Calculated properties

Within ωB97M-V//r2SCAN+rVV10, the reaction [C4H9S]* + HfI4 → I* + [C4H9S]HfI3 at a full inhibitor layer of butanethiol (bound by BuSH + OH* → C4H9S* + H2O; 3.3 per nm²), less one molecule per cell, on amorphous HfO2 surface with an OH density of 6.7 nm⁻² (1.19 nm² cell) (remark: not checked against measurements; one patch of a glass that a learned potential made) is found to have a ΔE_rxn (separated reactants → separated products) of 0.17 eV.
a (001)-oriented freestanding β-Ga2O3 (C2/m) film 6 cation layers thick (indexed on a 12.2 × 3.0 × 5.8 Å cell, 2×1 cell, with 2 HCl taken up on each face per 37 Å² cell) was studied in r2SCAN+rVV10 (remark: not checked against measurements), where its average bond length of surface Cl bonded to 1 cation equals 2.16 angstrom, its mean Bader charge on surface chlorine atoms coordinated to 1 cation equals -0.58 e, its avg. bond length of surface O (CN = 3) equals 1.86 angstrom, its average net atomic charge (Bader) of surface oxygen with 3 cation neighbors equals -1.29 e, its avg. bond length of surface O (CN = 4) equals 2.01 angstrom and its average net atomic charge (Bader) of surface oxygen with 4 cation neighbors equals -1.31 e.
An O atom (neighbours In at 2.02 Å (which has 5 O), In at 2.04 Å (5 O), In at 2.15 Å (4 O); 3.19 Å from the defect) at an O vacancy (charge 0; the missing O was bonded to 2 In and 1 Ga; nearest metals In at 1.7 Å, In at 1.8 Å, Ga at 2.2 Å, In at 3.6 Å and Zn at 3.8 Å) in amorphous 10:1:1 indium-gallium-zinc oxide (1 eV broadening, energy scale calibrated to ZnO's measured peak) was studied in r2SCAN with half a core hole (remark: not checked against measurements; a learned potential made the glass; it may ionize in a larger cell), where its O K-edge absorption intensity at the top of peak 1 of 4 (as a cross section) equals 0.98 Mb, its maximum cross-section σ_max of O K-edge absorption peak 2 of 4 equals 0.67 Mb, its O K-edge XAS peak height (absolute cross section, 3rd of 4 peaks) equals 0.83 Mb and its peak absorption cross section σ_peak at the oxygen K edge (4th peak out of 4) equals 0.48 Mb.
The (Ni_i + S_Si) complex in diamond cubic silicon (#227) (net spin 1 μB at charge +1 and 0 μB at charge 0, in a metastable form at charge +1) was studied in DD-r2SCAN (remark: it has rearranged away from the named sites; from an extrapolated curve; such barriers missed their lab check, and real ones can be far lower), where its hole capture barrier Eb (classical, CCD, initial charge state q = 0) equals 0.18 eV.
Within transition-state theory on rev-vdW-DF2//r2SCAN+rVV10 (no better than guessing on published processes), the initial uptake of bis(ethylbenzene)molybdenum with no inhibitor on bare Ru(0001) vs. a-SiO2 (4.1 OH/nm²) (precursor at 10 Pa) (remark: this method missed its lab check on sticking probabilities; first steps on ideal surfaces, not a film's selectivity; one patch of a glass that a learned potential made; the limits are for a further step that takes 1 s or no time; the slab has a lower form; this approach missed its lab check on selectivity; uptake on Ru(0001) may be too high; uptake on SiO2 is rough) is found to have a log10 uptake-rate ratio, Ru(0001) over SiO2, at 150 °C (lower bound) of 6.5, a log10 uptake-rate ratio, Ru(0001) over SiO2, at 250 °C (lower bound) of 6.4, a log10 uptake-rate ratio, Ru(0001) over SiO2, at 350 °C (lower bound) of 6.3, an upper limit of log10 of the uptake rate on Ru(0001) over that on SiO2 at 150 °C of 8.9, an upper limit of log10 of the uptake rate on Ru(0001) over that on SiO2 at 250 °C of 10.9 and an upper limit of log10 of the uptake rate on Ru(0001) over that on SiO2 at 350 °C of 12.3.
Mo interstitial in a-GeSe2 (charge +2, mean over cells' lowest sites) was studied in r2SCAN (remark: this method missed its lab check; a learned potential made the glass; the guest binds to a flaw of the glass in some cells), where its NN distance around Mo equals 2.37 angstrom.
an orthorhombic (Pca2_1) Hf0.5Zr0.5O2(111) ferroelectric capacitor with Ru(0001) electrodes at zero bias (6 cation planes thick, ordered alloy, hcp Ru strained to fit the film, abrupt single-domain model, polarization counted from cubic fluorite, with 1/2 O removed and 1/2 N added for each outermost cation at its top interface) was studied in r2SCAN+rVV10 (remark: not checked against measurements), where its ΦBn(P↑) − ΦBn(P↓), averaged over both interfaces equals -0.15 eV, its energy difference between polarization states (up minus down) equals -0.25 J m-2 and its top-electrode bias that makes the up and down polarization states degenerate, to first order equals 0.38 V.
Ge3LaOs (#107) (r2SCAN structure) was studied in r2SCAN + Boltzmann transport with a constant mean free path (remark: this method missed its lab check; the bands' parts of the mean Hall coefficient nearly cancel, so unequal scattering could change even its sign), where its apparent charge-carrier density from the modulus of the mean Hall constant at 295 K equals 10.3 ×10²² cm⁻³ and its ratio of Hall mobility to mean free path (in nm) at 295 K equals 0.307 cm²/(V s).
Within PBE0-D3(BJ) on r2SCAN+rVV10 geometries, the reaction Si-Si + H2O → Si-OH + H-Si of one molecule with one Si-Si bond in amorphous hydrogenated silicon carbide (a-SiC:H) containing 42 at.% hydrogen (Si40C44H60 model) (at one 2.4 Å bond picked for a low transition state, with the attacked Si bonded to 3 C and 1 Si, and the leaving Si to 3 C and 1 Si at angles of 96°, 101° and 118° to the bond) (remark: the glass is a bond-switching model) is found to have a calculated zone-centre energy gap of the cell prior to the molecule's arrival of 4.32 eV, a calculated cell bandgap at the Γ point with the molecule adjacent, prior to reaction of 4.32 eV, a calculated zone-center band gap of the transition-state supercell of 4.37 eV and a calculated zone-centre energy gap of the cell at the product geometry of 4.33 eV.
a free pair of neutral gallium and gold atoms (lowest electronic state found, relative to the separate atoms) was studied in scalar-relativistic LDA (remark: not checked against measurements), where its interaction energy at a separation of 0.35 Å equals 8461.3 eV, its interaction energy at a separation of 0.4 Å equals 5785.6 eV, its interaction energy at a separation of 0.45 Å equals 4083.7 eV, its interaction energy at a separation of 0.5 Å equals 2929.0 eV, its interaction energy at a separation of 0.6 Å equals 1534.3 eV and its interaction energy at a separation of 0.7 Å equals 850.8 eV.
penetration of atomic hydrogen into the silicon-terminated (111) surface of CoSi2 (the most weakly bound atom of an adsorbed layer of 10.1 H atoms/nm² (5 per cell), with the others left on the surface, from its most stable site on the surface to that up to 2.58 Å deep) was studied in rev-vdW-DF2 (remark: not checked against measurements; the thin clean slab is slightly more stable with its upper planes slid; the saddle leads to a state with another adatom moved), where its zero-point-exclusive overall barrier height equals 1.72 eV.
Chevrel LiMo6Se8 (r2SCAN structure) was studied in r2SCAN+SOC + Boltzmann transport with a constant relaxation time (remark: the same calculation in r2SCAN missed its lab check on Hall coefficients for a constant mean free path; the mean Hall coefficient's sign depends on the scattering that is assumed), where its low-field Hall coefficient R0 for H ∥ a at T = 295 K equals -0.686 ×10⁻¹⁰ m³/C, its low-field ordinary Hall coefficient RH at 295 K for B ∥ c equals -0.796 ×10⁻¹⁰ m³/C and its ordinary Hall effect (OHE) coefficient averaged over orientations at 295 K (weak field, negative for electrons) equals -0.722 ×10⁻¹⁰ m³/C.
Within ωB97M-V//ωB97X-D3(BJ), gaseous HfF3(NH3) (name: amminetrifluorohafnium) is found to have a Hf 5d component of the MO emptied upon vertical ionization of 51 %, a Hf 6s component of the MO emptied upon vertical ionization of 36 %, a fraction of the orbital vacated by vertical ionization not spanned by the occupied free-atom shells of 8 % and an rms radius of the hole orbital for vertical ionization of 1.7 angstrom.
an m-Hf0.5Zr0.5O2 (001) slab in vacuum (P21/c, 6 cation layers) (Hf and Zr in alternate planes, 2×1 cell, bare) was studied in one-shot HSE06 on r2SCAN+rVV10 orbitals and geometries (remark: not checked against measurements; the k-mesh can miss a band edge), where its IP (surface with the higher vacuum level) equals 8.58 eV, its IP (surface with the lower vacuum level) equals 8.10 eV, its electron affinity referenced to the higher of the slab's two vacuum levels equals 3.27 eV, its lower-vacuum-level-side electron affinity equals 2.80 eV and its calculated bandgap (counting any surface states) equals 5.30 eV.
Within r2SCAN-D4/SMD//B3LYP-D4 with no outer waters, the aqueous conversion of [TiO(SO4)(H2O)4] (distorted octahedral, singlet, ligand bound by 1 sulfuryl O) to [Ti(SO4)(OH)2(H2O)2] (octahedral, singlet, ligand bound by 2 sulfuryl O) (balanced by liquid water; ligand, in any protonation state: sulfate) (remark: not checked against measurements) is found to have a ΔG°(25 °C) of -10.5 kJ/mol.
a free pair of neutral yttrium and gold atoms (lowest electronic state found, head-on collision, by centre-of-mass energy) was studied in scalar-relativistic r2SCAN (remark: not checked against measurements), where its apsis of the collision at 1000 eV equals 0.722 angstrom and its apsis of the collision at 3000 eV equals 0.527 angstrom.
SiH2Cl2 on clean W(110) (coverage 0.88 per nm², intact) was studied in r2SCAN+rVV10 (remark: at best metastable, as a reacted form is lower in r2SCAN+rVV10), where its net Bader charge of the adsorbate equals -0.87 e and its work function change upon adsorption equals 0.06 eV.
Within G₀W₀@r2SCAN + r2SCAN relaxation energies, Li on Ge's site in zinc-blende GeSi (F-43m) (remark: not converged with the cell's size; a charge may not be stable; not checked against measurements) is found to have a charge-state transition level (-1/-2) referenced to the VBM of 0.98 eV.
Within r2SCAN, substitutional Ta_Al in the a-Al2O3-based stack between TaN(001) electrodes, O excess 4.8 nm⁻² (2.4 Å from the electrode's outer plane at interface 1, at a site bonded to 4 O, 8.0×10¹³ per cm²) (remark: one site in one model; includes a wider rearrangement of the stack; only its sign was checked against measurements) is found to have a change in electron barrier height, ΔΦB,n (positive = higher EWF) of 0.05 eV.
A Si_N center in wurtzite gallium(III) nitride (charge 0, spin 1/2, about C1 symmetry) was studied in PBEsol on HSE06 geometries, where its spin population summed over all Ga atoms equals 0.24 electrons, its spin population summed over all N atoms equals 0.41 electrons and its spin population summed over all Si atoms equals 0.36 electrons.
Within HSE06 on r2SCAN geometries, an O atom (bonded to 1 Ga and 3 Zn; 2.69 Å from the defect) at an O vacancy holding two H (charge 0; as two H on metals; the missing O was bonded to 2 In and 1 Zn; nearest metals In at 2.0 Å, In at 2.1 Å, Zn at 2.2 Å, Ga at 2.9 Å and Zn at 3.3 Å) in a-InGaZnO4 (cooling rate 3 K/ps) (remark: such values missed their lab check; a learned potential made the glass) is found to have a ¹⁷O C_Q of 2.69 MHz.
Within r2SCAN-D4/SMD//B3LYP-D4, the process H2O2 + Ge(OH)2(OGeH3)2 → Ge(OH)2(OOH)(OGeH3) + GeH3(OH) in the aqueous phase (undissociated molecules at 1 mol/L in pure water, no explicit solvent) (remark: checked against only a few measurements) is found to have a free energy of reaction ΔGr (T = 25 °C) of 11.2 kJ/mol.
a free-standing (101) film of 8 cation layers cut from polar orthorhombic (Pca21) ZrO2 (polar axis c, with 1 × (O replaced by NH) on each face per 37 Å² cell) was studied in r2SCAN+rVV10 (remark: not checked against measurements; it may have no barrier to the lower form; only metastable), where its bulk-referenced out-of-plane strain between cation planes 1 and 2 (labeled from the face with positive bound polarization charge) equals -24.5 %, its bulk-referenced out-of-plane strain between cation planes 2 and 3 (labeled from the face with positive bound polarization charge) equals 11.5 %, its bulk-referenced out-of-plane strain between cation planes 3 and 4 (labeled from the face with positive bound polarization charge) equals -4.1 %, its bulk-referenced out-of-plane strain between cation planes 4 and 5 (labeled from the face with positive bound polarization charge) equals 1.5 %, its bulk-referenced out-of-plane strain between cation planes 5 and 6 (labeled from the face with positive bound polarization charge) equals 1.6 % and its bulk-referenced out-of-plane strain between cation planes 6 and 7 (labeled from the face with positive bound polarization charge) equals 6.1 %.
An In atom (neighbours O at 2.10, 2.11, 2.12, 2.15 and 2.22 Å; nearest metal In at 3.16 Å; 2.55 Å from the defect) at an O vacancy (charge +1; the missing O was bonded to 4 In; nearest metals In at 2.0 Å, In at 2.3 Å, In at 2.6 Å, In at 3.4 Å and In at 3.9 Å) in amorphous In-Ga oxide (In:Ga = 3:1) was studied in LAK on r2SCAN geometries (remark: not checked against measurements; a learned potential made the glass; it may ionize in a larger cell; the isotropic part lacks core polarization; this form is never the stable one in HSE06), where its isotropic hyperfine interaction with the indium-115 nucleus equals 166 MHz, its weakest principal hyperfine coupling to the indium-115 nucleus equals 154 MHz, its A_mid(¹¹⁵In) (hyperfine principal value of intermediate magnitude) equals 155 MHz and its ¹¹⁵In A-tensor principal value (largest by absolute value) equals 188 MHz.
Within r2SCAN, an As_N center in Al3N4Y (#8) (an ordered alloy, on the 2a site with 4 Al neighbours at a mean 2.02 Å) (remark: a lower state may be missing) is found to have a number of unpaired electrons (q = +3) of 1, a number of unpaired electrons (q = +2) of 0.0, a number of unpaired electrons (q = +1) of 1, a number of unpaired electrons (q = 0) of 0.0, a m_loc(As), q = +3, PAW-sphere projection of 0.20 μ_B and a m_loc(As), q = +1, PAW-sphere projection of 0.22 μ_B.
Within r2SCAN, a W_i center in B4C (boron carbide) (#8) is found to have a shortest W–C bond length, q = +2 of 1.93 angstrom, a shortest W–B bond length, q = +1 of 1.98 angstrom, a shortest W–B bond length, q = 0 of 1.95 angstrom, a shortest W–B bond length, q = -1 of 1.97 angstrom, a shortest W–B bond length, q = -2 of 2.01 angstrom and a shortest W–B bond length, q = -3 of 2.00 angstrom.
Within PBEsol, Ba-doped, O-deficient anatase TiO2 (2 Ba_Ti + 2 V_O in 8 f.u.) (lowest arrangement found, stress-free, space group P-1, the ideal anatase cell's axes a ≤ b) (remark: not checked against measurements; the anatase cell is probably only metastable) is found to have an a-axis lattice constant of 3.765 angstrom, a lattice parameter b of 3.917 angstrom, a unit cell parameter c of 10.991 angstrom, a cell volume divided by the number of formula units of 39.87 Å^3 and a maximum angular distortion of the unit cell from 90° of 9.4 °.
The recoil ejection of CH3 from the surface of α-cristobalite SiO2(101) with 4.9 Si-CH3 per nm² (kick along the outward normal to the group CH3 as a whole, which has 1 C-Si bond to the surface and whose C lies 0.70 Å below the highest atom, 1.63 nm² cell at 0 K, one trajectory after a recoil of 4.817 eV) was studied in r2SCAN molecular dynamics, where its instantaneous restoring force experienced by the CH3 moiety at time 6.97 fs equals 3.50 eV/Å, its instantaneous restoring force experienced by the CH3 moiety at time 16.66 fs equals 2.88 eV/Å, its instantaneous restoring force experienced by the CH3 moiety at time 28.66 fs equals 1.32 eV/Å and its instantaneous restoring force experienced by the CH3 moiety at time 48.16 fs equals 0.53 eV/Å.
A P_i center in 2H-aluminum nitride was studied in HSE06 (remark: a lower state may be missing; the host's gap may be too narrow; this method missed its lab check), where its charge-state transition level (+3/+1) referenced to the VBM equals 2.05 eV, its charge-state transition level (+3/+1) under the CBM equals 3.55 eV, its charge-state transition level (+1/0) referenced to the VBM equals 2.59 eV, its charge-state transition level (+1/0) under the CBM equals 3.01 eV, its charge-state transition level (0/-1) referenced to the VBM equals 3.38 eV and its charge-state transition level (0/-1) under the CBM equals 2.21 eV.
A Ti_C center in 4H-silicon carbide (#186) (4H polytype, hexagonal (h) C site, charge +2, Ti relaxed off the site, like an interstitial beside a vacancy) was studied in PBEsol (remark: from a small supercell, whose images affect the defect strongly), where its on-site force constant of Ti along the softest direction equals 19.6 eV/Å², its on-site IFC of Ti (intermediate axis) equals 27.0 eV/Å² and its on-site force constant of Ti along the stiffest direction equals 30.3 eV/Å².
Within r2SCAN, a Se_N center in beta-silicon nitride (on the N site with 3 Si neighbours at a mean 1.74 Å, net spin 1 μB at charge -2 and 0 μB at charge -3) (remark: it has rearranged away from the named sites; one charge is never the lowest (negative U); such barriers missed their lab check, and real ones can be far lower) is found to have an Eb (Marcus), electron capture, q = -2 of 0.00 eV and a ΔEb for h⁺ capture (Marcus), initial charge state -3 of 1.54 eV.
Within PBE0-D3(BJ), gaseous SbH2(OiPr) is found to have a dipole moment μ of 0.95 D, a HOMO level of -7.53 eV, a calculated HOMO–LUMO gap of 6.51 eV, a zero-point vibrational energy of 292.5 kJ/mol, an absolute entropy at 298 K (standard state) of 370 J/(mol K) and a wavenumber of the strongest IR-active mode in the harmonic approximation of 1908 cm^-1.